Calculated properties

When the neutral nitrogen vacancy in Ti4ScN5 (Immm) (N-rich chemical potentials) is calculated with r²SCAN, the defect formation energy is 3.0 eV. We ran HSE06 on AuBiO3 (Pbcm) and found that its volume is 15 Å³ per atom. When TaLa3Se3S4 (P6_3) is calculated with r²SCAN, the volume is 27 Å³ per atom. When the (11-20) surface of PtTe6 (R-3) is calculated with r2SCAN+rVV10, the work function is 4.8 eV. We ran HSE06 on TaLi2NaSi4O12 (C2) and found that its calculated least direct gap is 6.25 eV. When Na4RuP4H2 (P4/mnc) is calculated with r²SCAN (remark: the magnetic order is undecided), the largest atomic moment is 0.17 μB, the magnetisation is 0.09 T and the size of the spin polarisation at Fermi level is 33 %. We ran r2SCAN+U+rVV10 on MoTa2O6 (P-31m) and found that its density is 8.66 g/cm³ and its energy above competing phases is 136 meV/atom. We ran r²SCAN on TiSc2C2 (P-3m1) and found that its volume is 14 Å³ per atom.